First-principles data

4H-silicon carbide [No. 186], (Sc_{Si} + Be_{Si}) complex, 4H polytype, charge -2, spin 1/2, on the hexagonal site of Si and the quasi-cubic site of Si, about Cs symmetry, nucleus: Si with 4 C at 1.83 to 1.90 Å, 1.83 Å from the atom with the most spin, mean of 2 alike
functional: HSE06 hybrid DFT
remark: the isotropic part lacks core polarization
principal ²⁹Si hyperfine value (smallest in size): 30.3 MHz
principal ²⁹Si hyperfine value (middle in size): 30.7 MHz
principal ²⁹Si hyperfine value (largest in size): 31.9 MHz

diamond cubic Si [Fd-3m], Se on Si's site next to Se on Si's site, charge +1, spin 1/2, about D3d symmetry, nucleus: Si with 4 Si at 2.35 to 2.36 Å, 4.45 Å from the atom with the most spin, mean of 6 alike
functional: HSE06 hybrid DFT
remark: probably depends on the cell's size; sensitive to the k-mesh; rough, as it's sensitive to the k-mesh; the isotropic part lacks core polarization
principal ²⁹Si hyperfine value (smallest in size): -9.23 MHz
principal ²⁹Si hyperfine value (middle in size): -9.37 MHz
principal ²⁹Si hyperfine value (largest in size): -9.39 MHz